At the WC level, NbTaSe5 (I4mm, No. 107) (at 8 GPa) shows a density of states within about 0.2 eV of the Fermi level of 0.765 states/eV per atom.
According to GGA-PBE, a 2D sheet of YCl (+2.4% in-plane biaxial strain) has a density of states within about 0.2 eV of the Fermi level of 1.802 states/eV per atom.
At the rev-vdW-DF2 level, WNbSe3Te (P3m1, No. 156) (+2% equibiaxial strain in (0001), other strain components zero) shows a density of states within about 0.2 eV of the Fermi level of 0.521 states/eV per atom, an energy relative to the unstrained cell of 9.738 meV/atom and a mean in-plane stress, positive in tension of 3.483 GPa.
At the MS2 level, MoN (P63/mmc) shows a density of states within about 0.2 eV of the Fermi level of 0.351 states/eV per atom.
According to GGA-PBEsol, Fe2Co2Ni (C2/m) (at 10 GPa) has a density of states within about 0.2 eV of the Fermi level of 0.987 states/eV per atom, a spin polarisation near the Fermi level of -51.66 % and a largest spin moment on one atom of 2.504 μB.
According to GGA-PBE, ordered Zr0.5Ti0.5Pb (Pmma, No. 51) (uniaxially strained by +2% along [100]) has a density of states within about 0.2 eV of the Fermi level of 0.530 states/eV per atom.
At the DFT-LDA level, a 2D sheet of WTaS4 shows a density of states within about 0.2 eV of the Fermi level of 0.411 states/eV per atom.
At the WC level, NbZr3N4 (Cmmm, No. 65) shows a density of states within about 0.2 eV of the Fermi level of 0.375 states/eV per atom.
According to WC, Ni2PdPtGe4 (Pm, No. 6) (ε_biax = -1% in the (001) plane) (remark: doubtful: the average over energy may be far from the value at the Fermi level itself, and can even change the other way) has a density of states within about 0.2 eV of the Fermi level of 0.316 states/eV per atom.
At the DFT-LDA level, InCo2Sb (P21, No. 4) (uniaxially strained by +0.75% along [001]) (remark: doubtful: the average over energy may be far from the value at the Fermi level itself, and can even change the other way) shows a density of states within about 0.2 eV of the Fermi level of 0.628 states/eV per atom.
At the GGA-PBEsol level, Ta2Nb2Mo2C3 (C2/m) shows a density of states within about 0.2 eV of the Fermi level of 0.371 states/eV per atom.
At the GGA-PBEsol level, SnCuAg2 (Pmn21, No. 31) (at 8 GPa) shows a density of states within about 0.2 eV of the Fermi level of 0.237 states/eV per atom.
According to GGA-PBEsol, GeBiSbTe4 (R3m) (-2% biaxial strain in the (0001) plane) (remark: doubtful) has a density of states within about 0.2 eV of the Fermi level of 0.279 states/eV per atom.
According to GGA-PBEsol, ZrSi3C4 (R3m, No. 160) has a density of states within about 0.2 eV of the Fermi level of 0.244 states/eV per atom.
According to r²SCAN, ilmenite FeTiO3 (R-3, No. 148) has a density of states within about 0.2 eV of the Fermi level of 0.187 states/eV per atom, a spin polarisation near the Fermi level of -100 % and a largest spin moment on one atom of 3.710 μB. Experiment gives FeTiO3 (R-3) an ordered moment of 4 μB (ilmenite, for Fe).
At the GGA-PBE level, Ir3Ti3GeSi2 (P-6, No. 174) shows a density of states within about 0.2 eV of the Fermi level of 0.711 states/eV per atom.
At the PBE+D3(BJ) level, AuGaSe2 (P4/nmm) shows a density of states within about 0.2 eV of the Fermi level of 0.268 states/eV per atom.
At the r²SCAN level, MnS2 (Pnnm, No. 58) (uniaxially strained by +1.5% along [100]) (remark: doubtful) shows a density of states within about 0.2 eV of the Fermi level of 0.200 states/eV per atom.
At the GGA-PBEsol level, PdZrSi2 (Pmc21, No. 26) shows a density of states within about 0.2 eV of the Fermi level of 0.373 states/eV per atom.
According to WC, TiMoC2 (R-3m) (+2.4% uniaxial strain along [0001]) has a density of states within about 0.2 eV of the Fermi level of 0.336 states/eV per atom and a mean Fermi velocity of 5.061 10⁵ m/s.
At the SCAN level, Ta (Im-3m) (+1.5% biaxial strain in the (001) plane, other dimensions held) shows a density of states within about 0.2 eV of the Fermi level of 1.340 states/eV per atom and a mean Fermi velocity of 6.045 10⁵ m/s.
According to PW91, Mn6IrNi (P-6m2) (on the lattice of Mn6IrPt) has a density of states within about 0.2 eV of the Fermi level of 0.837 states/eV per atom.
According to WC, a sheet of Ti2S2Se has a density of states within about 0.2 eV of the Fermi level of 0.788 states/eV per atom.
At the r²SCAN level, Nb2TaC3 (Immm, No. 71) (uniaxial strain ∥ [001]: -2.25%, transverse dimensions constant) shows a density of states within about 0.2 eV of the Fermi level of 0.317 states/eV per atom, an energy relative to the unstrained cell of 11.33 meV/atom and a uniaxial stress, positive in tension of -14.70 GPa.